PBEsol on r2SCAN geometries gives an extra La atom in amorphous SiO2 with one OH group to six Si (charge +3, Fermi level at mid-gap, mean over cells' lowest sites) (remark: not checked against measurements; the glass is a bond-switching model) a solution energy relative to bulk La of -0.75 eV and a solution energy referenced to the isolated La atom of -5.50 eV.

PBEsol on r2SCAN geometries gives a single interstitial Cu atom in a-W$_{2}$C (relaxed from the largest voids, site-averaged) (remark: not checked against measurements; a learned potential made the glass; the glass settled further at some sites) a solution energy relative to bulk Cu of 0.63 eV.

r2SCAN+rVV10 predicts that one Ar atom in amorphous SiOCN network in which 11% of the atoms are hydrogen (simulation cell Si$_{40}$O$_{40}$N$_{18}$C$_{10}$H$_{14}$) (lowest-energy solute site in one amorphous cell, centred 2.91 Å from the nearest atom of the solute-free host, minimum solute–host separation r(Ar–H) = 2.90 Å) (remark: not checked against measurements; the glass is a bond-switching model) has an E$_{sol}$ (vs. free gas, < 0 if bound) of -0.28 eV and a vibrational zero-point contribution to the solution energy E$_{sol}$ of 0.01 eV.

r2SCAN+rVV10 on rescaled r2SCAN geometries predicts that P at a vacancy trap on the Ir sublattice of AlIr [Pm$\bar{3}$m] (P adjacent to 8 Al and 6 Ir, including the cost of creating the Ir vacancy, relative to gas-phase P2 and pure iridium) (remark: not checked against measurements; the real crystal is probably full of vacancies, unlike this ideal one) has a solution energy without ZPE correction of 2.58 eV and a zero-point-corrected dissolution energy (zero-point term from r²SCAN) of 2.60 eV.

rev-vdW-DF2 on r2SCAN+rVV10 geometries predicts that one triplet O2 molecule in amorphous HfSiO4 (at one cell's lowest site, centred 2.68 Å from the nearest atom of the undisturbed glass, closest contact O to O 2.68 Å) (remark: not checked against measurements; a learned potential made the glass; the search can miss sites where the gas takes an electron or reacts) has an E$_{sol}$ (vs. free gas, < 0 if bound) of -0.03 eV.

optB86b-vdW on r2SCAN geometries predicts that the aluminum interstitial in NiSi [Pnma] (remark: not checked against measurements; it pushes an atom of Ni off its site) has a solution energy of Al relative to bulk Al of 2.14 eV.

RPBE on rescaled r2SCAN geometries gives B at a vacancy trap on the Ta sublattice of TaC [Fm$\bar{3}$m] (B with 3 C neighbors, incl. vacancy formation, μ_B from α-B, μ_Ta from elemental Ta) (remark: not checked against measurements) a solution energy without ZPE correction of 3.99 eV.

HSE06 on r2SCAN geometries predicts that an extra Na atom in amorphous Si4O5N2 (charge +1, Fermi level at mid-gap, mean over cells' lowest sites) (remark: not checked against measurements; a learned potential made the glass) has a solution energy referenced to the isolated Na atom of -2.53 eV.

r2SCAN+rVV10 gives one H2O molecule in amorphous Al3O3N (at one cell's lowest site, centred 1.88 Å from the nearest atom of the undisturbed glass, closest contact H to O 1.77 Å) (remark: not checked against measurements; a learned potential made the glass; bonds of the glass change; for the intact gas, which may also react with the glass) an E$_{sol}$ (vs. free gas, < 0 if bound) of -0.19 eV and a vibrational zero-point contribution to the solution energy E$_{sol}$ of 0.14 eV.

r2SCAN+rVV10 predicts that one Ar atom in amorphous phase of TiO$_{2}$ (lowest-energy solute site in one amorphous cell, centred 2.3 Å from the nearest atom of the solute-free host, minimum solute–host separation r(Ar–O) = 2.58 Å) (remark: not checked against measurements; a learned potential made the glass) has an E$_{sol}$ (vs. free gas, < 0 if bound) of 1.17 eV and a vibrational zero-point contribution to the solution energy E$_{sol}$ of 0.03 eV.

PBE0-D3(BJ) on r2SCAN+rVV10 geometries gives one Cl2 molecule in Si$_{28}$B$_{6}$P$_{4}$O$_{75}$ glass (a borophosphosilicate with Si, B and P in the atomic proportions 14:3:2) (lowest-energy solute site in one amorphous cell, centred 2.87 Å from the nearest atom of the solute-free host, minimum solute–host separation r(Cl–O) = 2.40 Å) (remark: not checked against measurements; the glass is a bond-switching model) an E$_{sol}$ (vs. free gas, < 0 if bound) of -0.19 eV.

PBE0-D3(BJ) on r2SCAN+rVV10 geometries predicts that one H2 molecule in compacted SiO$_{2}$ glass (lowest-energy solute site in one amorphous cell, centred 2.99 Å from the nearest atom of the solute-free host, minimum solute–host separation r(H–O) = 2.69 Å) (remark: not checked against measurements; the glass is a bond-switching model) has an E$_{sol}$ (vs. free gas, < 0 if bound) of -0.16 eV.